DFT results

Bi₅SbS₃Te₆, ultrathin sheet; HSE03 (remark: doubtful); electron affinity: 4.45 eV
Mg25Sn2Te27 (space group Imm2), middle pair; PBEsol0 (remark: doubtful: it includes the strain energy of another functional's geometry); interaction energy of the pair (negative for attraction): -0.058 eV
ordered CoSi₁.₅Ge₀.₅ (space group Pn3̄m); SOGGA11; formation energy: -0.33 eV per atom
CoNi2Al4 (space group C2/m), (100) surface, 8.8 Å film; WC (remark: doubtful: the k-mesh, or the interpolation on it, may be too coarse); work function: 4.08 eV
Ba2MgSn6 (space group P-3m1); GGA-PBEsol; shear modulus (Hill average): 17.28 GPa; Young's modulus (Hill average): 45.64 GPa; elastic constant C11: 61.31 GPa; elastic constant C12: 34.46 GPa; elastic constant C13: 28.52 GPa; elastic constant C33: 77.18 GPa
Hf2V3Fe (space group P63/mmc), (10-10) surface, 13.3 Å film; PET-OMat-S (machine-learned potential); surface energy: 2.27 J/m²
Yb₃Pd₄ (space group R3̄), neutral helium interstitial (Heᵢ), Pd-rich case, periodic cell with 28 atoms; MACE-MPA-0 (machine-learned potential); formation energy: 0.22 eV
MgO₂ (magnesium peroxide) (space group Pa3̄), sodium at the magnesium position (NaMg), substitution level 1/16; r²SCAN; substitution energy: 4.37 eV
VMoP2 (space group P-3m1), (10-10) surface, 8.1 Å film; PET-MAD-S 1.6 (machine-learned potential); surface energy: 1.74 J/m²
Hf₂Ni₄ZnGa, (101̄0)-oriented film, ~10 Å thick, outermost Ni replaced by Pt; r²SCAN (remark: doubtful); density of states within about 0.2 eV of the Fermi level: 0.425 states/eV per atom
(110)-oriented C11b Zr₂Cu surface, d_slab = 9.0 Å; GGA-PBEsol; surface energy: 1.93 J/m²
Pt₂Ag, (112̄0)-oriented film, thickness ≈ 12 Å, indexed as {110} in the underlying cubic cell, Cu substituted for the outermost Ag; optPBE-vdW; work function: 5.25 eV